Simulation summary

Formula & System & Theory & Remark & Lowest principal component of the activation elastic dipole tensor, transition state minus the orientation average of the ground state (positive if the crystal expands) [eV] & Second-largest eigenvalue of the migration dipole tensor P$_{sad}$ − ⟨P$_{gs}$⟩, ground state averaged over its orientations, positive sign for dilation [eV] & Highest principal value of the activation elastic dipole tensor (saddle point minus orientation-averaged ground state, positive for expansion) [eV] \\
\hline
α-quartz germania & interstitial vanadium diffusion, path: the lowest for long-range travel along one line, charge +2 & DD-r²SCAN & a rival form or path lies close; the supercell may bias an open shell's anisotropy; not checked against measurements & -4.3 & -0.7 & 3.4 \\